Relaxed structures from a DFT study of these cases:
- a 2-atom Co cluster on monolayer MoTe2
- a single Co adatom on monolayer MoTe2
- a 3-atom Co cluster on monolayer MoTe2
- a 4-atom Co cluster on monolayer MoTe2
- a 5-atom Co cluster on monolayer MoTe2
- a 6-atom Co cluster on monolayer MoTe2

They can include metastable forms and reference structures, such as a clean host or a free molecule. Learned potentials proposed many of the starting structures, and made any amorphous part.

A slab (Co3Mo16Te32, net moment 3 μB), relaxed in r2SCAN+rVV10:
51
Lattice="14.1584 0 0 7.0792 12.2615 0 0 0 22.1" pbc="T T F"
Te 1.751 1.033 1.926
Te 5.329 1.033 1.926
Te 8.866 0.961 1.897
Te 12.371 0.961 1.896
Te 3.54 4.109 1.934
Te 7.035 4.133 1.897
Te 14.203 4.132 1.896
Te 8.787 7.168 1.896
Te 12.45 7.169 1.895
Te 7.06 10.207 1.934
Te 10.619 10.196 1.926
Te 14.178 10.207 1.934
Te 5.319 7.147 2.001
Te 15.918 7.147 2.001
Te 17.698 10.229 2.001
Te 10.619 4.087 2.274
Mo 3.541 0.001 3.691
Mo 8.591 2.916 3.75
Mo 12.648 2.917 3.749
Mo 5.305 3.084 3.717
Mo 15.932 3.085 3.717
Mo 10.62 6.43 3.749
Mo 8.831 9.19 3.717
Mo 12.407 9.19 3.717
Mo 14.173 12.249 3.717
Mo 21.223 12.249 3.717
Mo 10.619 0.004 3.831
Mo 3.539 6.126 3.772
Mo 7.082 6.129 3.83
Mo 14.154 6.128 3.83
Mo 5.314 9.199 3.773
Mo 15.924 9.198 3.773
Co 10.619 2.639 4.975
Co 9.364 4.812 4.974
Co 11.871 4.811 4.976
Te 1.783 1.015 5.49
Te 5.297 1.015 5.491
Te 3.539 4.065 5.535
Te 7.099 10.23 5.535
Te 10.619 10.233 5.49
Te 14.139 10.229 5.535
Te 5.29 7.163 5.579
Te 15.946 7.163 5.579
Te 17.698 10.196 5.579
Te 8.786 0.94 5.662
Te 12.452 0.94 5.661
Te 6.977 4.074 5.661
Te 14.26 4.073 5.661
Te 8.81 7.249 5.661
Te 12.427 7.247 5.661
Te 10.617 4.087 7.053

A slab (Co3Mo16Te32, net moment 3 μB), relaxed in PBEsol:
51
Lattice="13.9651 0 0 6.9826 12.0942 0 0 0 21.7983" pbc="T T F"
Te 1.743 1.006 1.908
Te 5.247 1.011 1.928
Te 3.499 4.039 1.928
Te 6.991 4.037 1.93
Te 10.469 4.034 1.918
Te 13.963 4.027 1.905
Te 8.728 7.05 1.918
Te 15.714 7.045 1.898
Te 12.212 7.051 1.917
Te 10.469 10.079 1.905
Te 13.957 10.086 1.898
Te 8.752 0.997 1.97
Te 12.201 1.006 1.982
Te 5.239 7.081 1.97
Te 6.971 10.063 1.982
Te 17.472 10.088 2.03
Mo 0.026 0.015 3.743
Mo 5.246 3.029 3.733
Mo 8.741 3.042 3.741
Mo 15.707 3.02 3.717
Mo 12.212 3.071 3.733
Mo 7.005 6.049 3.741
Mo 10.464 6.042 3.728
Mo 13.976 6.041 3.707
Mo 17.43 6.054 3.738
Mo 8.765 9.04 3.733
Mo 15.631 9.024 3.725
Mo 12.22 9.083 3.707
Mo 10.469 12.092 3.717
Mo 13.957 12.068 3.738
Mo 10.47 0.032 3.805
Mo 5.262 9.051 3.804
Te 1.782 1.029 5.533
Te 5.222 1.005 5.528
Te 3.481 4.019 5.527
Te 6.988 4.035 5.542
Te 13.98 4.057 5.526
Te 15.679 7.024 5.546
Te 12.223 7.057 5.504
Te 10.504 10.078 5.526
Te 13.922 10.067 5.546
Te 8.636 1.065 5.596
Te 12.319 1.092 5.586
Te 10.474 4.048 5.552
Te 5.24 6.947 5.596
Te 8.743 7.047 5.553
Te 17.306 9.992 5.582
Te 7.105 10.122 5.586
Co 19.208 9.125 6.637
Co 17.506 12.073 6.636
Co 19.414 11.208 7.339

A slab (Co3Mo16Te32, net moment 3 μB), relaxed in rev-vdW-DF2:
51
Lattice="14.1524 0 0 7.0762 12.2564 0 0 0 22.0907" pbc="T T F"
Te 14.152 4.081 1.95
Te 15.924 7.137 1.941
Te 10.61 10.216 1.95
Te 14.143 10.222 1.941
Te 1.766 1.02 1.954
Te 5.318 1.024 1.974
Te 8.867 1.012 2.013
Te 12.368 1.021 2.025
Te 3.546 4.093 1.975
Te 7.086 4.091 1.978
Te 10.608 4.088 1.962
Te 8.844 7.143 1.962
Te 12.376 7.146 1.961
Te 5.31 7.174 2.013
Te 7.068 10.2 2.025
Te 17.705 10.222 2.068
Mo 0.025 0.014 3.796
Mo 3.533 -0.001 3.769
Mo 10.61 0.032 3.85
Mo 1.766 3.06 3.769
Mo 5.317 3.07 3.785
Mo 8.859 3.08 3.794
Mo 12.376 3.114 3.782
Mo 7.097 6.132 3.795
Mo 10.604 6.122 3.779
Mo 14.164 6.122 3.758
Mo 17.665 6.137 3.789
Mo 15.839 9.145 3.771
Mo 5.332 9.173 3.85
Mo 8.885 9.16 3.781
Mo 12.383 9.206 3.758
Mo 14.147 12.23 3.79
Te 1.805 1.042 5.591
Te 5.294 1.018 5.585
Te 12.475 1.103 5.641
Te 3.529 4.075 5.585
Te 7.082 4.089 5.6
Te 10.616 4.103 5.609
Te 14.166 4.111 5.582
Te 8.861 7.142 5.609
Te 15.89 7.12 5.601
Te 12.387 7.152 5.561
Te 17.541 10.128 5.631
Te 10.643 10.213 5.582
Te 14.111 10.201 5.601
Te 7.192 10.252 5.641
Te 8.761 1.073 5.658
Te 5.31 7.051 5.658
Co 19.46 9.262 6.708
Co 17.751 12.222 6.708
Co 19.666 11.354 7.458

A slab (Co3Mo16Te32, net moment 5 μB), relaxed in PBEsol:
51
Lattice="13.9651 0 0 6.9826 12.0942 0 0 0 21.7983" pbc="T T F"
Te 1.736 1.006 1.913
Te 5.245 1.003 1.928
Te 3.491 4.031 1.928
Te 6.992 4.026 1.929
Te 10.471 4.032 1.918
Te 13.961 4.024 1.912
Te 5.233 7.063 1.913
Te 8.734 7.059 1.925
Te 12.216 7.057 1.924
Te 15.715 7.062 1.912
Te 6.992 10.072 1.937
Te 10.474 10.072 1.924
Te 13.963 10.081 1.917
Te 8.759 0.99 2.002
Te 12.176 0.984 2.003
Te 17.457 10.128 2.001
Mo 3.482 -0.001 3.718
Mo 5.241 3.022 3.73
Mo 15.702 3.017 3.724
Mo 8.748 3.055 3.749
Mo 12.207 3.062 3.731
Mo 10.472 6.037 3.73
Mo 13.974 6.043 3.711
Mo 6.978 6.055 3.719
Mo 17.457 6.057 3.724
Mo 5.261 9.055 3.734
Mo 8.743 9.064 3.743
Mo 12.227 9.078 3.729
Mo 15.672 9.063 3.73
Mo 7.008 12.08 3.734
Mo 13.947 12.06 3.747
Mo 10.459 0.007 3.861
Te 1.764 1.01 5.535
Te 5.21 1.005 5.531
Te 3.487 4.034 5.523
Te 6.971 4.056 5.532
Te 13.976 4.053 5.529
Te 5.243 7.037 5.535
Te 8.734 7.04 5.533
Te 15.698 7.038 5.528
Te 12.226 7.052 5.518
Te 6.989 10.07 5.542
Te 10.49 10.081 5.534
Te 8.603 1.078 5.609
Te 12.337 1.084 5.627
Te 10.482 4.045 5.563
Te 17.451 9.939 5.626
Te 13.959 10.065 5.562
Co 10.446 0.012 6.659
Co 19.43 11.067 7.406
Co 17.98 11.79 8.714

A slab (Co3Mo16Te32, net moment 5 μB), relaxed in rev-vdW-DF2:
51
Lattice="14.1524 0 0 7.0762 12.2564 0 0 0 22.0907" pbc="T T F"
Te 14.151 4.081 1.945
Te 15.925 7.154 1.945
Te 1.769 1.021 1.955
Te 5.325 1.014 1.982
Te 12.344 1.004 2.042
Te 3.545 4.081 1.973
Te 7.093 4.073 1.983
Te 10.601 4.094 1.958
Te 5.308 7.151 1.956
Te 8.844 7.159 1.976
Te 12.373 7.155 1.967
Te 7.078 10.211 1.983
Te 10.605 10.211 1.975
Te 14.138 10.223 1.957
Te 17.687 10.257 2.04
Te 8.887 0.997 2.058
Mo 3.533 0.003 3.776
Mo 5.314 3.06 3.787
Mo 8.878 3.09 3.807
Mo 12.366 3.121 3.767
Mo 15.913 3.059 3.771
Mo 7.072 6.132 3.776
Mo 10.607 6.122 3.782
Mo 14.16 6.125 3.752
Mo 17.691 6.138 3.771
Mo 5.325 9.169 3.783
Mo 8.849 9.192 3.801
Mo 12.384 9.203 3.781
Mo 15.864 9.181 3.765
Mo 14.144 12.216 3.806
Mo 7.108 12.251 3.781
Mo 17.696 12.252 3.917
Te 1.79 1.03 5.593
Te 5.291 1.016 5.594
Te 3.532 4.089 5.579
Te 7.074 4.102 5.594
Te 10.628 4.106 5.623
Te 14.161 4.112 5.576
Te 5.31 7.127 5.594
Te 8.847 7.141 5.594
Te 12.389 7.147 5.571
Te 15.903 7.131 5.575
Te 7.057 10.223 5.603
Te 10.623 10.217 5.594
Te 14.141 10.192 5.621
Te 8.754 1.073 5.692
Te 12.515 1.122 5.659
Te 17.668 10.047 5.665
Co 17.741 12.227 6.725
Co 19.676 11.195 7.59
Co 18.118 11.956 8.854

A slab (Co4Mo16Te32, net moment 8 μB), relaxed in r2SCAN+rVV10:
52
Lattice="14.1584 0 0 7.0792 12.2615 0 0 0 22.1" pbc="T T F"
Te 1.766 1.012 1.964
Te 5.313 1.012 1.964
Te 8.852 1.036 1.993
Te 12.386 1.036 1.993
Te 3.539 4.102 2.041
Te 7.1 4.098 1.978
Te 10.619 4.088 2.003
Te 14.139 4.098 1.975
Te 8.842 7.148 1.998
Te 12.397 7.148 2
Te 7.077 10.216 1.977
Te 10.619 10.209 2.001
Te 14.161 10.216 1.977
Te 17.698 10.224 1.991
Te 5.283 7.141 2.055
Te 15.955 7.14 2.056
Mo 3.54 0.01 3.775
Mo 10.619 0.006 3.785
Mo 5.37 3.038 3.764
Mo 15.866 3.039 3.764
Mo 8.846 3.076 3.797
Mo 12.394 3.077 3.796
Mo 7.094 6.105 3.802
Mo 10.618 6.133 3.792
Mo 14.145 6.101 3.802
Mo 8.832 9.196 3.789
Mo 12.406 9.198 3.79
Mo 15.921 9.242 3.793
Mo 19.474 9.24 3.793
Mo 7.082 12.257 3.772
Mo 14.155 12.257 3.772
Mo 3.541 6.118 3.874
Te 1.757 1.002 5.572
Te 5.321 1.003 5.573
Te 8.847 1.02 5.574
Te 12.391 1.02 5.574
Te 3.539 3.902 5.574
Te 7.062 4.088 5.62
Te 10.62 4.089 5.59
Te 14.176 4.087 5.622
Te 5.377 7.216 5.637
Te 8.861 7.155 5.59
Te 12.377 7.155 5.589
Te 15.861 7.215 5.635
Te 7.09 10.247 5.592
Te 10.619 10.222 5.567
Te 14.148 10.247 5.592
Te 17.698 10.245 5.591
Co 3.54 6.006 6.769
Co 5.591 5.245 7.637
Co 15.646 5.243 7.637
Co 3.54 4.33 8.322

A slab (Co4Mo16Te32, net moment 6 μB), relaxed in r2SCAN+rVV10:
52
Lattice="14.1584 0 0 7.0792 12.2615 0 0 0 22.1" pbc="T T F"
Te 1.759 1.014 1.942
Te 12.391 0.967 1.903
Te 3.522 4.1 1.936
Te 7.097 4.102 1.939
Te 8.838 7.156 1.928
Te 15.938 7.16 1.927
Te 5.311 1 1.956
Te 8.863 1.021 1.95
Te 5.31 7.154 1.963
Te 7.089 10.225 1.982
Te 10.633 10.19 1.962
Te 14.145 10.19 1.962
Te 17.688 10.231 1.986
Te 14.122 4.083 2.14
Te 10.667 4.072 2.166
Te 12.383 7.101 2.16
Mo 5.308 3.086 3.708
Mo 10.589 12.239 3.743
Mo 14.19 12.237 3.745
Mo 10.622 0.035 3.775
Mo 14.161 0.031 3.768
Mo 1.842 3.006 3.763
Mo 8.766 3.012 3.775
Mo 7.09 6.153 3.763
Mo 17.685 6.153 3.758
Mo 5.309 9.194 3.754
Mo 8.859 9.172 3.764
Mo 15.918 9.174 3.765
Mo 12.388 9.257 3.807
Mo 12.414 2.814 3.868
Mo 10.431 6.226 3.892
Mo 14.343 6.229 3.885
Co 12.359 4.979 4.698
Te 5.309 1.023 5.495
Te 3.603 4.087 5.532
Te 7 4.091 5.541
Te 5.307 7.16 5.548
Te 7.088 10.217 5.533
Te 17.691 10.216 5.534
Te 1.788 0.998 5.575
Te 8.829 0.997 5.578
Te 10.592 10.248 5.572
Te 14.185 10.249 5.574
Te 12.391 0.842 5.719
Te 8.723 7.236 5.665
Te 16.052 7.232 5.66
Te 12.411 7.278 5.693
Te 10.246 4.132 5.806
Te 14.498 4.138 5.754
Co 12.382 3.181 6.502
Co 12.295 5.288 7.361
Co 12.311 3.481 8.76

A slab (Co4Mo16Te32, net moment 4 μB), relaxed in r2SCAN+rVV10:
52
Lattice="14.1584 0 0 7.0792 12.2615 0 0 0 22.1" pbc="T T F"
Te 1.747 0.995 1.95
Te 5.31 1.01 1.942
Te 3.54 4.117 1.943
Te 7.081 4.117 1.946
Te 8.804 7.175 1.928
Te 15.972 7.175 1.928
Te 10.594 10.211 1.942
Te 14.184 10.212 1.94
Te 8.873 0.998 1.95
Te 12.389 0.988 1.999
Te 14.205 4.026 2.048
Te 5.309 7.164 1.989
Te 12.385 7.201 2.006
Te 7.074 10.225 1.996
Te 17.701 10.226 1.998
Te 10.575 4.032 2.058
Co 12.396 5.094 3.296
Mo 5.31 3.083 3.71
Mo 12.391 9.286 3.736
Mo 10.593 12.249 3.734
Mo 14.186 12.249 3.735
Mo 0.011 0.002 3.806
Mo 10.608 0.004 3.807
Mo 1.87 2.995 3.756
Mo 8.75 2.994 3.76
Mo 7.089 6.155 3.781
Mo 17.689 6.154 3.78
Mo 5.309 9.198 3.786
Mo 8.847 9.175 3.772
Mo 15.927 9.176 3.772
Mo 12.396 2.813 3.947
Mo 10.405 6.281 3.857
Mo 14.372 6.277 3.857
Te 5.31 1.022 5.494
Te 3.613 4.078 5.545
Te 7.005 4.079 5.545
Te 10.612 10.249 5.547
Te 14.165 10.251 5.549
Te 1.809 0.996 5.58
Te 8.811 0.996 5.583
Co 12.385 5.076 5.563
Te 5.308 7.153 5.573
Te 7.102 10.189 5.57
Te 17.674 10.189 5.569
Te 8.747 7.224 5.701
Te 16.029 7.222 5.701
Te 12.388 7.402 5.705
Te 12.389 0.733 5.77
Te 10.242 4.094 5.768
Te 14.529 4.09 5.758
Co 12.385 2.997 6.689
Co 12.388 5.063 7.856

A slab (Co4Mo16Te32, net moment 4 μB), relaxed in r2SCAN+rVV10:
52
Lattice="14.1584 0 0 7.0792 12.2615 0 0 0 22.1" pbc="T T F"
Te 12.5 7.095 1.775
Te 10.625 10.343 1.774
Te 1.757 1.015 1.935
Te 5.355 1.021 1.948
Te 12.371 1.012 1.943
Te 7.09 4.015 1.926
Te 10.607 3.969 1.87
Te 3.56 4.099 1.949
Te 14.146 4.079 1.935
Te 5.252 7.198 1.926
Te 15.95 7.193 1.948
Te 6.971 10.267 1.869
Te 14.244 10.267 1.941
Te 8.864 1.04 2.025
Te 17.722 10.222 2.025
Te 8.724 7.081 2.129
Co 10.741 8.245 3.071
Mo 3.568 0.021 3.705
Mo 5.325 3.047 3.74
Mo 12.369 3.046 3.73
Mo 15.926 3.064 3.709
Mo 10.804 5.885 3.701
Mo 14.191 6.144 3.705
Mo 17.69 6.153 3.74
Mo 8.729 9.48 3.7
Mo 21.211 12.254 3.73
Mo 10.641 0.013 3.796
Mo 8.867 3.078 3.848
Mo 6.806 5.973 3.785
Mo 5.33 9.206 3.848
Mo 15.931 9.218 3.793
Mo 12.575 9.304 3.777
Mo 14.179 12.253 3.793
Co 8.828 5.685 5.02
Co 7.568 7.868 5.019
Co 10.002 7.819 5.211
Te 1.782 1.029 5.497
Te 5.291 1.018 5.546
Te 3.522 4.077 5.511
Te 14.171 4.095 5.497
Te 15.915 7.139 5.546
Te 8.863 1.012 5.598
Te 12.421 1.041 5.561
Te 12.476 7.152 5.572
Te 17.697 10.235 5.598
Te 10.662 10.294 5.572
Te 7.01 3.989 5.683
Te 10.689 4.002 5.697
Te 5.19 7.141 5.683
Te 7.041 10.322 5.696
Te 14.241 10.266 5.677
Te 8.693 7.062 7.165

A slab (Co4Mo16Te32, net moment 6 μB), relaxed in PBEsol:
52
Lattice="13.9651 0 0 6.9826 12.0942 0 0 0 21.7983" pbc="T T F"
Te 1.74 0.979 1.873
Te 5.242 0.98 1.873
Te 7.009 4.046 1.919
Te 10.474 4.028 1.939
Te 13.939 4.046 1.919
Te 8.721 7.045 1.935
Te 12.227 7.045 1.935
Te 6.967 10.065 1.928
Te 10.474 10.066 1.94
Te 13.981 10.065 1.928
Te 17.456 10.095 1.914
Te 8.732 1.031 1.95
Te 12.216 1.031 1.95
Te 3.491 4.06 1.996
Te 5.201 7.051 1.989
Te 15.747 7.051 1.989
Mo 3.491 0.024 3.711
Mo 5.31 2.957 3.692
Mo 15.639 2.957 3.692
Mo 6.988 6.03 3.749
Mo 10.474 6.038 3.739
Mo 13.96 6.031 3.749
Mo 8.713 9.06 3.736
Mo 12.234 9.059 3.736
Mo 15.752 9.113 3.745
Mo 19.161 9.114 3.745
Mo 7.003 12.091 3.717
Mo 13.945 12.091 3.717
Mo 17.456 12.086 3.742
Mo 8.732 3.056 3.759
Mo 12.215 3.056 3.76
Mo 17.456 6.077 3.828
Te 3.491 3.845 5.449
Te 1.739 0.982 5.537
Te 5.244 0.982 5.537
Te 8.719 1.008 5.526
Te 12.229 1.008 5.526
Te 8.743 7.053 5.543
Te 12.205 7.053 5.543
Te 6.984 10.101 5.534
Te 10.474 10.088 5.515
Te 13.964 10.101 5.534
Te 6.935 4.036 5.581
Te 10.474 4.041 5.57
Te 14.013 4.036 5.581
Te 5.347 7.13 5.635
Te 15.601 7.13 5.636
Te 17.457 10.109 5.587
Co 3.491 5.962 6.615
Co 5.409 5.052 7.425
Co 15.539 5.052 7.425
Co 3.491 4.059 7.95

A slab (Co4Mo16Te32, net moment 6 μB), relaxed in rev-vdW-DF2:
52
Lattice="14.1524 0 0 7.0762 12.2564 0 0 0 22.0907" pbc="T T F"
Te 1.763 0.995 1.921
Te 5.313 0.995 1.921
Te 8.849 1.044 1.994
Te 12.38 1.044 1.994
Te 3.538 4.105 2.033
Te 7.101 4.101 1.965
Te 10.614 4.085 1.985
Te 14.128 4.101 1.965
Te 5.274 7.145 2.033
Te 8.838 7.14 1.981
Te 12.391 7.14 1.981
Te 15.955 7.145 2.033
Te 7.062 10.202 1.97
Te 10.614 10.202 1.984
Te 14.166 10.202 1.97
Te 17.691 10.233 1.956
Mo 5.378 3.001 3.744
Mo 15.85 3.001 3.744
Mo 3.538 0.023 3.762
Mo 8.849 3.095 3.809
Mo 12.379 3.095 3.809
Mo 7.083 6.111 3.802
Mo 10.614 6.122 3.792
Mo 14.146 6.111 3.802
Mo 8.829 9.182 3.787
Mo 12.399 9.182 3.787
Mo 15.961 9.239 3.791
Mo 19.421 9.239 3.791
Mo 7.095 12.251 3.768
Mo 14.134 12.251 3.768
Mo 17.691 12.25 3.793
Mo 17.691 6.146 3.873
Te 3.538 3.898 5.511
Te 1.761 0.994 5.593
Te 5.315 0.994 5.593
Te 8.837 1.023 5.583
Te 12.392 1.022 5.584
Te 7.031 4.093 5.641
Te 10.614 4.095 5.626
Te 14.198 4.093 5.641
Te 8.86 7.15 5.602
Te 12.369 7.15 5.602
Te 7.076 10.235 5.591
Te 10.614 10.223 5.573
Te 14.153 10.235 5.591
Te 17.691 10.243 5.641
Te 5.406 7.222 5.681
Te 15.823 7.222 5.682
Co 3.538 6.039 6.689
Co 5.465 5.131 7.556
Co 15.764 5.131 7.556
Co 3.538 4.143 8.076

A slab (Co4Mo16Te32, net moment 6 μB), relaxed in PBEsol:
52
Lattice="13.9651 0 0 6.9826 12.0942 0 0 0 21.7983" pbc="T T F"
Te 12.219 0.952 1.828
Te 1.731 1.012 1.881
Te 5.236 0.986 1.891
Te 8.742 1.01 1.879
Te 3.469 4.045 1.881
Te 7.004 4.045 1.88
Te 5.237 7.051 1.902
Te 8.721 7.054 1.866
Te 15.719 7.054 1.866
Te 6.994 10.086 1.922
Te 10.484 10.051 1.893
Te 13.956 10.051 1.892
Te 17.446 10.085 1.922
Te 10.52 4.023 2.095
Te 13.916 4.021 2.099
Te 12.22 6.999 2.105
Mo 10.474 0.034 3.712
Mo 13.964 0.035 3.713
Mo 1.819 2.968 3.722
Mo 5.237 3.039 3.653
Mo 8.656 2.967 3.72
Mo 6.995 6.068 3.711
Mo 17.444 6.069 3.712
Mo 8.742 9.044 3.71
Mo 15.697 9.044 3.71
Mo 5.237 9.063 3.701
Mo 12.221 9.142 3.746
Mo 10.439 12.073 3.686
Mo 13.999 12.073 3.685
Mo 12.216 2.757 3.811
Mo 10.283 6.141 3.841
Mo 14.157 6.141 3.842
Co 12.223 4.896 4.65
Te 5.237 1.005 5.447
Te 1.76 0.982 5.534
Te 8.713 0.982 5.533
Te 3.568 4.031 5.496
Te 6.909 4.03 5.495
Te 5.238 7.061 5.51
Te 6.992 10.077 5.485
Te 10.446 10.114 5.527
Te 13.994 10.114 5.527
Te 17.447 10.077 5.484
Te 8.6 7.141 5.627
Te 15.839 7.142 5.628
Te 12.215 7.206 5.637
Te 12.219 0.804 5.68
Te 10.099 4.095 5.767
Te 14.345 4.096 5.776
Co 12.22 3.114 6.428
Co 12.237 5.219 7.232
Co 12.208 3.586 8.6

A slab (Co4Mo16Te32, net moment 6 μB), relaxed in rev-vdW-DF2:
52
Lattice="14.1524 0 0 7.0762 12.2564 0 0 0 22.0907" pbc="T T F"
Te 1.757 1.02 1.925
Te 5.307 0.999 1.938
Te 8.857 1.018 1.924
Te 12.383 0.966 1.874
Te 3.519 4.1 1.923
Te 7.095 4.099 1.922
Te 5.307 7.149 1.948
Te 8.838 7.151 1.913
Te 15.929 7.15 1.913
Te 10.625 10.186 1.941
Te 14.142 10.185 1.941
Te 7.087 10.221 1.967
Te 17.68 10.22 1.966
Te 10.653 4.076 2.133
Te 14.112 4.074 2.138
Te 12.384 7.097 2.146
Mo 5.308 3.082 3.705
Mo 10.581 12.234 3.739
Mo 14.186 12.233 3.739
Mo 10.615 0.033 3.763
Mo 14.151 0.035 3.764
Mo 1.847 3.006 3.769
Mo 8.769 3.005 3.767
Mo 7.088 6.149 3.761
Mo 17.679 6.149 3.762
Mo 5.307 9.188 3.752
Mo 8.858 9.168 3.763
Mo 15.909 9.167 3.763
Mo 12.384 9.259 3.799
Mo 12.379 2.809 3.857
Mo 10.428 6.221 3.892
Mo 14.339 6.22 3.893
Co 12.387 4.962 4.698
Te 5.307 1.02 5.505
Te 7.084 10.215 5.544
Te 17.683 10.214 5.544
Te 1.784 0.996 5.59
Te 8.83 0.995 5.589
Te 3.614 4.084 5.552
Te 7.003 4.084 5.551
Te 5.308 7.157 5.565
Te 10.588 10.247 5.586
Te 14.179 10.247 5.586
Te 12.383 0.835 5.731
Te 8.72 7.234 5.681
Te 16.046 7.234 5.682
Te 12.379 7.291 5.705
Te 10.24 4.144 5.813
Te 14.533 4.145 5.821
Co 12.385 3.177 6.508
Co 12.405 5.289 7.359
Co 12.377 3.623 8.715

A slab (Co5Mo16Te32, net moment 7 μB), relaxed in r2SCAN+rVV10:
53
Lattice="14.1584 0 0 7.0792 12.2615 0 0 0 22.1" pbc="T T F"
Te 12.347 1.042 1.923
Te 7.077 10.172 1.923
Te 8.831 1.026 1.96
Te 7.081 4.088 2.004
Te 10.638 4.098 1.998
Te 14.185 4.088 2.019
Te 5.304 7.134 1.96
Te 15.916 7.141 1.983
Te 8.868 7.164 1.998
Te 12.407 7.163 2.025
Te 10.633 10.24 2.019
Te 14.142 10.213 1.983
Te 17.68 10.207 1.971
Te 1.776 1.026 2.056
Te 5.302 1.047 2.069
Te 3.558 4.068 2.069
Mo 10.605 0.016 3.746
Mo 5.317 9.176 3.746
Mo 21.117 12.192 3.705
Mo 8.87 3.049 3.775
Mo 12.405 3.04 3.786
Mo 5.363 3.096 3.839
Mo 15.911 3.092 3.84
Mo 10.63 6.137 3.8
Mo 14.18 6.131 3.818
Mo 7.075 6.157 3.775
Mo 17.695 6.185 3.789
Mo 8.835 9.223 3.785
Mo 12.4 9.215 3.818
Mo 15.906 9.184 3.774
Mo 10.634 12.233 3.841
Mo 14.204 12.232 3.789
Te 1.587 0.916 5.495
Te 17.7 10.219 5.528
Te 8.877 1.016 5.579
Te 12.35 0.992 5.561
Te 10.635 4.077 5.572
Te 7.201 4.158 5.614
Te 5.319 7.179 5.578
Te 8.848 7.172 5.572
Te 12.396 7.157 5.6
Te 15.931 7.184 5.603
Te 7.034 10.199 5.561
Te 14.187 10.205 5.603
Te 5.421 0.961 5.68
Te 14.103 4.1 5.654
Te 3.543 4.215 5.679
Te 10.602 10.164 5.654
Co 5.342 3.084 6.709
Co 3.419 0.125 6.85
Co 1.818 2.898 6.85
Co 3.746 2.162 7.923
Co 1.808 1.044 8.27

A slab (Co5Mo16Te32, net moment 7 μB), relaxed in r2SCAN+rVV10:
53
Lattice="14.1584 0 0 7.0792 12.2615 0 0 0 22.1" pbc="T T F"
Te 12.43 1.045 1.92
Te 17.701 10.169 1.919
Te 1.793 1.027 1.958
Te 3.539 4.088 2.006
Te 10.589 4.087 2.018
Te 14.139 4.1 1.992
Te 5.317 7.13 1.956
Te 8.86 7.137 1.985
Te 12.37 7.164 2.03
Te 15.91 7.166 1.994
Te 7.098 10.206 1.97
Te 10.637 10.214 1.984
Te 14.143 10.246 2.021
Te 5.318 1.049 2.071
Te 8.843 1.026 2.057
Te 7.06 4.065 2.075
Mo 0.016 0.018 3.741
Mo 5.3 9.171 3.742
Mo 17.823 12.187 3.7
Mo 12.373 3.043 3.782
Mo 15.902 3.049 3.773
Mo 5.253 3.095 3.842
Mo 8.866 3.088 3.844
Mo 10.593 6.127 3.82
Mo 14.151 6.136 3.799
Mo 7.078 6.184 3.793
Mo 17.701 6.162 3.773
Mo 8.873 9.182 3.773
Mo 12.378 9.221 3.821
Mo 15.942 9.225 3.783
Mo 10.575 12.234 3.792
Mo 14.145 12.24 3.844
Te 9.044 0.91 5.497
Te 7.076 10.218 5.522
Te 1.74 1.017 5.576
Te 12.431 0.993 5.556
Te 14.139 4.076 5.572
Te 3.406 4.164 5.609
Te 5.297 7.183 5.58
Te 8.844 7.182 5.604
Te 12.382 7.157 5.596
Te 15.929 7.177 5.572
Te 10.589 10.206 5.604
Te 17.746 10.194 5.56
Te 5.197 0.96 5.694
Te 10.674 4.096 5.654
Te 7.076 4.212 5.691
Te 14.178 10.169 5.654
Co 5.258 3.095 6.692
Co 7.214 0.136 6.848
Co 8.8 2.883 6.847
Co 6.846 2.181 7.898
Co 8.768 1.073 8.332

A slab (Co5Mo16Te32, net moment 7 μB), relaxed in r2SCAN+rVV10:
53
Lattice="14.1584 0 0 7.0792 12.2615 0 0 0 22.1" pbc="T T F"
Te 1.743 1.017 1.944
Te 8.873 0.995 1.914
Te 12.393 0.994 1.938
Te 3.516 4.11 1.933
Te 7.069 4.122 1.915
Te 8.828 7.169 1.939
Te 15.948 7.164 1.934
Te 10.601 10.197 1.943
Te 14.166 10.186 1.932
Te 5.297 1.014 1.953
Te 5.318 7.157 1.993
Te 7.094 10.226 2.014
Te 17.706 10.223 1.993
Te 10.644 4.102 2.167
Te 14.127 4.103 2.163
Te 12.386 7.116 2.164
Mo 8.709 2.983 3.727
Mo 5.3 3.111 3.708
Mo 10.572 12.234 3.736
Mo 14.194 12.231 3.709
Mo 10.632 0.02 3.782
Mo 14.15 0.032 3.795
Mo 1.861 3.001 3.768
Mo 7.103 6.134 3.783
Mo 17.683 6.145 3.773
Mo 5.314 9.198 3.782
Mo 8.873 9.172 3.794
Mo 15.932 9.176 3.772
Mo 12.378 9.307 3.768
Mo 12.4 2.838 3.887
Mo 10.426 6.254 3.888
Mo 14.369 6.251 3.903
Co 12.34 5.076 4.659
Te 5.312 1.023 5.466
Te 1.8 0.987 5.582
Te 8.804 0.968 5.551
Te 3.6 4.085 5.554
Te 7.01 4.075 5.55
Te 5.309 7.15 5.559
Te 7.091 10.224 5.561
Te 17.695 10.22 5.558
Te 10.604 10.261 5.582
Te 14.186 10.271 5.554
Te 12.383 0.861 5.742
Te 10.311 3.91 5.663
Te 14.418 4.042 5.678
Te 8.706 7.229 5.744
Te 16.077 7.239 5.684
Te 12.477 7.397 5.675
Co 12.366 3.181 6.753
Co 10.706 6.053 6.756
Co 13.023 5.476 7.263
Co 11.367 4.518 8.467
